Simulation summary

HSEsol run on Mn2Rh3Sb in P-3m1, (10-10) surface, 11.3 Å film finished: theoretical VBM–CBM gap = 0.00 eV
HSE06 run on ordered Rb0.5K0.5MnF3 in I-42m (remark: not the ground state) finished: theoretical VBM–CBM gap = 3.93 eV